Compound; Case; Functional; Remark; Pd 3d5/2 core-level binding energy relative to EF (calibrated against one experimental peak) [eV]; XPS chemical shift of Pd 3d5/2 from the substrate component [eV]
pristine palladium (111) substrate; "surface Pd atom (bonded to 9 Pd, and to F of the adsorbate; level with the adsorbate-free surface's top heavy atom; one of 6 alike) beside reacted XeF2 (split into Xe (on Pd) and 2 × F (on Pd)), coverage = 0.95/nm2"; RPBE ΔSCF on r2SCAN+rVV10 geometries; "its lab check passed, but had no case like this; other products may be lower"; 334.79; -0.29